Calculations on S on O's site (charge 0; 1.0 Å into the amorphous Al2O3 from the interface; nearest its centre are S at 0.0 Å, Al at 2.2 Å and Al at 2.3 Å) in a stack of amorphous Al2O3 on single-layer MoS2 with PBEsol on HSE06+D3(BJ) geometries (remark: atoms' shifts narrowly missed their lab check; one small model of the interface) yield a defect-induced initial-state S 2p core-level shift for one atom 3.1 Å from the defect center of -0.07 eV, an initial-state O 1s core-level shift (CLS) in binding energy due to the defect for a single atom at 3.2 Å from its centre (3rd highest in value of 3 inequivalent sites there) of -0.22 eV, a defect-induced O 1s XPS binding energy shift in the initial-state approximation for an atom located 3.2 Å from the center of the defect, ranked 2nd of the 3 types there in descending order of value of -0.02 eV, an initial-state O 1s binding-energy shift caused by the defect (mean over 2 atoms 3.2 Å from the defect's centre, the highest in value of 3 sorts there) of 0.12 eV, a defect-induced initial-state S 2p binding-energy shift averaged over 2 atoms 3.3 Å from the defect center of -0.08 eV and a defect-induced initial-state O 1s core-level shift for one atom 3.4 Å from the defect center of 0.03 eV.